compound	method	remark	thermochemical onset at 0 K [eV]
gas-phase ion-pair formation e⁻ + Ir(CO)(NH3) → Ir(NH3)⁻ (as loosely held pieces) + CO⁺ + e⁻	r2SCAN-D4//ωB97X-D3(BJ)	not checked against measurements	16.85
the gas-phase ion-pair formation e⁻ + InMe(SH) → In(SH)⁺ + CH3⁻ + e⁻	PBE0-D3(BJ)//ωB97X-D3(BJ)	not checked against measurements	9.38
gas-phase dissociative electron attachment e⁻ + AlH2(NEtMe2) → AlH(NEtMe2)⁻ (as loosely held pieces) + H	PBE0-D3(BJ)//ωB97X-D3(BJ)	not checked against measurements	2.75
gas-phase dissociative electron attachment e⁻ + GeH3(NEtMe) → GeH2(NEtMe)⁻ + H	ωB97M-V//ωB97X-D3(BJ)	not checked against measurements	1.77
the gas-phase ion-pair formation e⁻ + TiPhCl3 → TiCl3⁻ + Ph⁺ + e⁻	r2SCAN-D4//ωB97X-D3(BJ)	not checked against measurements	9.11
the gas-phase dissociative ionization e⁻ + ZnMeI → ZnMe⁺ + I + 2 e⁻	B2GP-PLYP-D3(BJ)//ωB97X-D3(BJ)	not checked against measurements	10.69
dissociative attachment process e + RhF5 → F⁻ + RhF4 in the gas phase	B2GP-PLYP-D3(BJ)//ωB97X-D3(BJ)	not checked against measurements	-1.86
gas-phase dissociative ionization e⁻ + GeMeF → GeF + CH3⁺ + 2 e⁻	B2GP-PLYP-D3(BJ)//ωB97X-D3(BJ)	not checked against measurements	12.51
Cl⁺ fragment ion production via e⁻ + MoClI → MoI + Cl⁺ + 2e⁻ in the gas phase	ωB97M-V//ωB97X-D3(BJ)	not checked against measurements	16.82
O⁺ fragment ion production via e⁻ + SnOBr → SnBr + O⁺ + 2e⁻ in the gas phase	ωB97M-V//ωB97X-D3(BJ)	not checked against measurements	17.14
gas-phase dissociative ionization e⁻ + Ti(NMe2)(OH)2 → Ti(NMe2)(OH) + OH⁺ + 2 e⁻	CCSD(T)//ωB97X-D3(BJ)	not checked against measurements	18.39
gas-phase electron–MoCl2(NH2) collision process yielding the MoCl(NH2)⁺ fragment ion, a neutral Cl atom and 2 free electrons	B2GP-PLYP-D3(BJ)//ωB97X-D3(BJ)	not checked against measurements	11.87